Simulation summary

HfPt2Zn (#59) by DFT-r2SCAN -> ⟨q_Bader⟩(Hf) 1.90 e, ⟨q_Bader⟩(Pt) -1.13 e, ⟨q_Bader⟩(Zn) 0.36 e
C14 Laves phase ThMn2 (#194) by DFT-r2SCAN -> bare plasma frequency ω_pl 2.63 eV, root-mean-square Fermi velocity 2.47 ×10⁵ m/s, product of electrical resistivity ρ and carrier mean free path λ 18.8 ×10⁻¹⁶ Ω m², lowest plasma frequency ω_p 2.57 eV, largest principal plasma frequency 2.77 eV, ρ_0λ along the best axis 17.2 ×10⁻¹⁶ Ω m²
MgSnSb (#8) by r2SCAN+rVV10 -> modulus of elasticity in shear 16.6 GPa, Young's modulus 43.3 GPa, ν 0.30, calculated density 4.59 g cm⁻³, K 36.1 GPa, universal anisotropy factor A_U 1.4
CaNi2PaO6 (P21) by r2SCAN+U -> spin splitting between the valence band edges 0.12 eV, fully spin-polarised energy range at the bottom of the conduction band 1.33 eV
CuMnAu2O6 (#15) by r2SCAN+U -> heat of formation -0.7 eV atom⁻¹
Ni4Pt (#74) by DFT-r2SCAN -> DOS(E_F) (with SOC) 1.14 per eV per atom, cohesive energy with SOC 4.68 eV atom⁻¹
TaNiB (#62) by DFT-r2SCAN -> mean atomic volume 11 Å³/atom
Pd5AlSn (P4/mmm) by DFT-r2SCAN -> mean atomic volume 16 Å³/atom
Sr5Se7 (#2) by r2SCAN+rVV10 -> heat of formation -1.9 eV atom⁻¹
ordered AlSb0.5P0.5 (#115) by r2SCAN+rVV10 -> stiffness coefficient c11 133 GPa, stiffness coefficient c12 28.3 GPa, stiffness coefficient c13 52.7 GPa, stiffness coefficient c33 108 GPa, stiffness coefficient c44 50.5 GPa, stiffness coefficient c66 27.7 GPa
La2Ir5P2 (#123) by DFT-r2SCAN -> ρλ along the worst axis 67.8 ×10⁻¹⁶ Ω m²
Zr2CuZn (P4/mmm) by DFT-r2SCAN -> ⟨q_Bader⟩(Zr) 1.15 e, ⟨q_Bader⟩(Cu) -1.21 e, ⟨q_Bader⟩(Zn) -1.10 e
SrCa2CoF8 (P2/m) by r2SCAN+U -> electric field gradient V_zz at Sr -1.34 ×10²¹ V/m², quadrupole asymmetry parameter for strontium 0.61, magnitude of e²qQ/h at the Sr site 9.88 MHz, highest zero-field quadrupole resonance frequency of the Sr nuclei 1.60 MHz, electric field gradient V_zz at Ca 0.80 ×10²¹ V/m², quadrupole asymmetry parameter for calcium 0.26
BaMn3(P2O7)2 (#14) by r2SCAN+U shifted to the HSE06 gap -> index of refraction along b at a wavelength of 589 nm 1.68, refractive index at 589 nm for light polarized at 36° to a 1.68, principal refractive index at 589 nm (axis inclined 14° to c) 1.69
Sc2GeTe (R-3m) by DFT-r2SCAN -> CIELAB lightness 70, a* coordinate in CIELAB color space 4, b* 0.00, C* (CIELAB color) 4
NbCo5 (#216) by DFT-r2SCAN -> bare plasma frequency ω_pl 3.08 eV, root-mean-square Fermi velocity 2.20 ×10⁵ m/s, product of electrical resistivity ρ and carrier mean free path λ 14.7 ×10⁻¹⁶ Ω m², spin polarization P of the electric current 55 %
Hg2As3Cl (C2/c) by r2SCAN+rVV10 shifted to the HSE06 gap -> long-wavelength refractive index 3.26, ε_inf 10.7, refractive index at 589 nm 4.31, Δn (long-wavelength limit) 0.260, Δn at 589 nm 0.840, lowest photon energy with direct absorption coefficient α_dir ≥ 1 μm⁻¹ 1.95 eV
Mn5Rh (#65) by DFT-r2SCAN -> unscreened Drude plasma frequency ħω_p 3.48 eV, minimum unscreened plasma energy over polarizations 2.42 eV, lowest bulk plasmon energy 10.60 eV, solar absorptance α_s (opaque) 45 %, VLT (10 nm film) 18 %, spectral width of the indefinite-permittivity range 0.00 eV
CuZnF4 (#15) by DFT-r2SCAN -> mean atomic volume 11 Å³/atom
Rb3NbPo4 (I-43m) by r2SCAN+rVV10 -> heat of formation -0.7 eV atom⁻¹
CaRu2Ga2C (P4/mmm) by DFT-r2SCAN -> Ca 3d partial density of states at the Fermi level per eV per Ca atom 0.14, Ru 4d partial density of states at the Fermi level per eV per Ru atom 0.31, Ga 4s partial density of states at the Fermi level per eV per Ga atom 0.034, Ga 4p partial density of states at the Fermi level per eV per Ga atom 0.19, C 2p partial density of states at the Fermi level per eV per C atom 0.068
TaNb2O6 (#136) by DFT-r2SCAN -> optical reflectivity R at 450 nm 10 %, optical reflectivity R at 550 nm 29 %, optical reflectivity R at 633 nm 27 %, optical reflectivity R at 650 nm 26 %
Cu2CoSn3S8 (#166) by DFT-r2SCAN -> calculated electronic band gap 0.0 eV
manganese(II) tetraborate (#63) by r2SCAN+U -> energy above the ground-state hull 31 meV/atom, calculated density 3.71 g cm⁻³